BaMg$_{9}$In$_{3}$ (C2/m) by r²SCAN => formation energy from the elements -0.2 eV atom⁻¹
Rb2B2S7 (C2/c) by r2SCAN+rVV10 => formation energy from the elements -0.8 eV atom⁻¹